crystal & system & theory & remark & result \\
\hline
amorphous HfO2 with 6.7 OH per nm² & reaction O-H* + HfCp(NMe2)3 → O-Hf(C5H5)(NMe2)2* + HNMe2 (HfCp(NMe2)3 = (cyclopentadienyl)tris(dimethylamido)hafnium) at a full inhibitor layer of butylamine (bound by BuNH2 + OH* → C4H10N* + H2O; 4.2 per nm²), 1.19 nm² cell & rev-vdW-DF2//r2SCAN+rVV10 & not checked against measurements; a higher saddle may lie on the way; from a constrained structure, not a true saddle; one patch of a glass that a learned potential made; the true top may be higher & transition-state energy (relative to the separated reactants) 2.49 eV; activation barrier (from the adsorbed state) 3.25 eV; shift of the transition-state energy by the inhibitor (inhibited less uninhibited surface, each at its best site) 3.90 eV \\
a-SiO$_2$ (4.1 OH/nm²) & reaction O-[C5H13O2Si]* + HfCp2Me2 → O-Hf(C5H5)2Me* + [C5H13O2Si]Me (HfCp2Me2 = bis(cyclopentadienyl)dimethylhafnium) at a full inhibitor layer of trimethoxy(propyl)silane (bound by Si(nPr)(OMe)3 + H* → SiC5H13O2* + CH4O; 2.8 per nm²), slab cell with a surface area of 1.45 nm² & optB88-vdW//r2SCAN+rVV10 & not checked against measurements; from a constrained structure, not a true saddle; one patch of a glass that a learned potential made; the slab has a lower form & transition-state energy (relative to the separated reactants) 2.46 eV; activation barrier (from the adsorbed state) 3.28 eV \\
Si(110), with one H on each top Si atom & reaction Si-H* + SiMe3(NMe2) → Si-SiMe3* + HNMe2 (SiMe3(NMe2) = (dimethylamino)trimethylsilane), 1.25 nm² cell & ωB97M-V//r2SCAN+rVV10 with a CCSD(T) cluster correction & r2SCAN+rVV10 missed its lab check on barriers; a higher saddle may lie on the way; the saddle covers only part of the step & transition-state energy (relative to the separated reactants) 1.21 eV \\
amorphous Si$_3$N$_4$ with surface densities of 4.3 NH$_2$ and 4.3 NH per nm² & reaction NH2* + FC6H4NH2 → C6H5FN* + NH3, slab cell with a surface area of 1.16 nm² & rev-vdW-DF2//r2SCAN+rVV10 & r2SCAN+rVV10 missed its lab check on barriers; its edge-sharing tetrahedra may be unusually reactive; one patch of a glass that a learned potential made; the slab has a lower form & transition-state energy (relative to the separated reactants) 0.87 eV \\